DFT results

Formula	System	Theory	Combined contribution of all hafnium atoms to the net spin magnetisation [electrons]	Combined contribution of all oxygen atoms to the net spin magnetisation [electrons]	Combined contribution of all tungsten atoms to the net spin magnetisation [electrons]
monoclinic HfO2	tungsten at an interstitial site (W_i), q = +3, S = 1/2, approximately C1 symmetry	r2SCAN on HSE06 geometries	0.11	0.29	0.60